| Compound | Space group | Case | Functional | Remark | Result | experiment |
|---|---|---|---|---|---|---|
| Sn4Se5S3 | Cm | - | PBE+D3 | doubtful | hole mass (harmonic mean over directions) 0.748 m_e | - |
| LuBi$_{2}$O$_{4}$Cl | P4/mmm | -1% isotropic strain within the (001) plane | PBEsol+D3 | - | energy relative to the unstrained cell 2.778 meV/atom; mean in-plane stress, positive in tension -2.695 GPa | - |
| iron(II) selenide | Fm$\bar{3}$m | 3 GPa | r2SCAN meta-GGA | - | magnetic moment 1.93 μB per atom | - |
| ordered Ga$_{0.75}$Al$_{0.25}$As | P3m1 | - | rev-vdW-DF2 | - | calculated band gap 0.28 eV | Ga0.75Al0.25As (alloy, F-43m): band gap 1.81 eV (film, 300 K, direct, reflectivity) |
| TiNiAl$_{2}$ | Fm$\bar{3}$m | - | r2SCAN meta-GGA | - | calculated band gap 0.00 eV | - |
| SnGe3 | R3m | +2% biaxial strain in the (11-20) plane, other dimensions held | GFN1-xTB (tight binding) | - | energy relative to the unstrained cell 9.511 meV/atom; mean in-plane stress, positive in tension 2.718 GPa | - |
| Hf3GeO8 | P-43m | - | GGA-PBE | - | static dielectric constant 21.2 | - |
| hcp Ru | P63/mmc | at 4 GPa | PET-MAD-S 1.6 (machine-learned potential) | - | lowest optical phonon at the zone centre (negative if imaginary) 192.3 cm⁻¹ | - |
| NbW2CN2 | P-6m2 | - | GGA-PBEsol | - | lattice constant a 2.899 Å; lattice constant c 8.510 Å; density 13.42 g/cm³; mean distance to the nearest neighbour 2.186 Å | - |
| Pb$_{3}$Si$_{5}$ | Amm2 | +3.6% [001]/[010] shear strain | DFT-LDA | - | density of states within about 0.2 eV of the Fermi level 0.261 states/eV per atom | - |
| W$_{2}$MoS$_{6}$ | - | free-standing 2D crystal, in-plane uniaxial ε = +2.4%, ⊥ shortest lattice translation, other dimensions kept constant | GGA-PBEsol | - | electron affinity 4.15 eV | - |
| HfTi3C2N2 | Pmm2 | - | GFN1-xTB (tight binding) | - | bulk modulus 220 GPa | - |